Task: estimate the PBEsol result for hexagonal tungsten carbide in P6̄m2, No. 187 (biaxially strained by +3% in the (112̄0) plane).
Answer: minimum optical phonon frequency ω_min at the Γ point (imaginary modes negative) 504.0 cm^-1

Q: What does HSE06 give for Lu (lutetium) in P6₃/mmc, No. 194 (biaxially strained by +2% in the (112̄0) plane)?
A: The minimum optical phonon frequency ω_min at the Γ point (imaginary modes negative) is 60.37 cm^-1.

Q: What does MACE-MPA-0 (machine-learned potential) give for ScBaLiSb₂ in I4̄m2, No. 119?
A: The minimum optical phonon frequency ω_min at the Γ point (imaginary modes negative) is 48.27 cm^-1.

Task: estimate the PBEsol result for Bi₂GeS in I4̄2d, No. 122.
Answer: minimum optical phonon frequency ω_min at the Γ point (imaginary modes negative) -80.20 cm^-1